DFT results

When the (110) facet of tetragonal As1 In4 P3 (space group #121) is calculated with r2SCAN+rVV10, the surface energy σ is 0.81 J/m^2.
We ran r2SCAN on the (211) facet of AuCu3-type YSn3 (space group #221) and found that its surface energy σ is 0.53 J/m^2.
We ran r2SCAN on the (100) facet of FeSi-type OsSi (space group #198) and found that its surface energy σ is 2.41 J/m^2.
We ran r2SCAN on the (112) facet of tetragonal titanium indium antimonide Ti5InSb2 (space group #140) and found that its surface energy σ is 1.55 J/m^2.
When the (131) surface of Sc3AsTe2 (space group C2/m) is calculated with r2SCAN, the surface energy σ is 0.50 J/m^2.
We ran r2SCAN on the (001) facet of orthorhombic strontium indium nitride Sr7In3N2 (space group #65) and found that its surface energy σ is 0.62 J/m^2.
We ran r2SCAN on the (112) facet of orthorhombic Mg7Pt2Au2 intermetallic (space group #44) and found that its surface energy σ is 1.06 J/m^2.
When the (100) facet of monoclinic LiSrCu intermetallic (space group #12) is calculated with r2SCAN, the surface energy σ is 0.36 J/m^2.
When the (021) facet of orthorhombic copper gold sulfide CuAuS (space group #67) is calculated with r2SCAN, the surface energy σ is 0.24 J/m^2.
When the (102) surface of AsTeSe3 (space group P21/m) is calculated with r2SCAN+rVV10 (remark: perhaps lowered by a distortion), the surface energy σ is 0.19 J/m^2.
When the (111) facet of monoclinic Ge1 Se2 Sn1 (space group #6) is calculated with r2SCAN+rVV10, the surface energy σ is 0.32 J/m^2.
We ran r2SCAN+rVV10 on the (101) facet of tetragonal Ag1 B1 Hg2 Se4 (space group #121) (remark: perhaps lowered by a distortion) and found that its surface energy σ is 0.36 J/m^2.